{"compound": "RuTi", "space_group": "Pm-3m", "system": "O bound to the Ru vacancy", "method": "r²SCAN", "remark": "not checked against measurements", "log10 of the vacancies per host atom needed to trap half of the O (100 °C)": -34.7, "log10 of the vacancies per host atom needed to trap half of the O (400 °C)": -19.4, "log10 of the vacancies per host atom needed to trap half of the O (800 °C)": -12.3}
{"compound": "titanium silicon carbide", "space_group": "P63/mmc", "system": "O bound to the Ti vacancy, the lowest of the inequivalent Ti sites", "method": "PBEsol on rescaled r2SCAN geometries", "remark": "not checked against measurements; the lowest interstitial has a host atom off its site, which may take a high barrier to reach; the lone vacancy reconstructs, with one Si atom moved from its own site to a site of Ti", "log10 of the vacancies per host atom needed to trap half of the O (100 °C)": -17.9, "log10 of the vacancies per host atom needed to trap half of the O (400 °C)": -9.9, "log10 of the vacancies per host atom needed to trap half of the O (800 °C)": -6.2}